With DFT (PBEsol), we obtain for WRe (P4/nmm) a total magnetic moment per atom of 0.00 μ_B/atom.